* La2AgAuO4 (space group P-1, #2), under uniaxial strain of +2% in the [010] direction, other dimensions fixed: hybrid DFT (HSE06) conduction-band effective mass 0.60 m₀
* Ba2BiPO6 (space group Fm-3m, #225): DFT-PBEsol conduction-band effective mass 0.41 m₀
* CuH (space group P63mc), +1.2% biaxial strain in the (0001) plane: TPSS conduction-band effective mass 0.18 m₀
* B2O3-I, -3% uniaxial strain parallel to [0001]: GLLB-SC (remark: doubtful: the result may have an error that comes from the set-up or the analysis) conduction-band effective mass 2.25 m₀
* AgBi3O6 (space group P2/m, #10), at the lattice parameters of CuBi3O6: DFT (r2SCAN) (remark: doubtful) conduction-band effective mass 1.25 m₀
* Cd3HgS4 (space group Amm2), +1.5% biaxial strain in the (010) plane, other dimensions held: DFT-PBEsol conduction-band effective mass 0.09 m₀
* Mg2LuSbO6 (space group C2/m, #12): mBJ conduction-band effective mass 0.46 m₀
* Ba2BiNbO6 (space group R3, #146): optB88-vdW conduction-band effective mass 2.00 m₀